Computed values

* LuScTa2O8 (space group P2): DFT-PBE min. Lu–1NN distance 2.183 Å, d_max from Lu to its first coordination shell 2.299 Å
* LaLuO3 (space group P3m1): DFT-PBEsol (remark: doubtful) min. Lu–1NN distance 2.117 Å